DFT results

Calculations on Ni3AuIn8 (Pm-3m) with vdW-DF-cx (remark: doubtful) yield a formation energy referenced to the Fm-3m phases of AuIn2 and NiIn2 of 9.111 meV atom⁻¹.